Computed values

[LAK with a full core hole on r2SCAN geometries] a-InGaZnO4 at a low density of 5.24 g/cm³, O atom (neighbours Ga at 1.87 Å (which has 4 O), Zn at 1.96 Å (4 O), In at 2.04 Å (5 O)), sample 3, generated by quenching, no defect introduced, smeared by 1 eV, energy axis anchored to the peak position measured for ZnO (remark: not checked against measurements; a learned potential made the glass): O K-edge σ_abs at peak 1 of 5 = 1.02 Mb, O K-edge absorption cross section at the 2nd of 5 peaks = 1.05 Mb, O K-edge absorption cross section at the 3rd of 5 peaks = 0.58 Mb, O K-edge XAS peak cross-section (peak 4 of 5) = 0.37 Mb, O K-edge XAS peak cross-section (peak 5 of 5) = 0.37 Mb